| formula | space group | functional | result |
|---|---|---|---|
| monoclinic Ba4Fe3TiO12 | #8 | r2SCAN | calculated band gap 0.81 eV |
| cubic HfZn | #221 | r2SCAN | formation energy -0.23 eV per atom |